Computed values

At the DFT-PBEsol level, In4Ag4Ti3Zr (#215) shows a formation energy of 0.03 eV/atom. At the SOGGA level, InTi2LuC (#123) shows a volume of 16.6 Å³/atom. At the optB86b-vdW level, D019 GaFe3 (+0.8% (10-10) biaxial strain) shows a net magnetic moment of 1.60 μB/atom. According to DFT-HSE06, NiFeZr4 (#123) (remark: doubtful) has a lowest optical phonon at the zone centre (negative if imaginary) of -276.6 cm⁻¹.